Simulation summary

We ran PBEsol+SOC on a Sc dopant on an Y site (Sc<sub>Y</sub>) in Ir<sub>4</sub>SrY [F-43m, No. 216] (1 in 4) and found that its density of states within about 0.4 eV of the Fermi level is 0.814 states/eV per atom.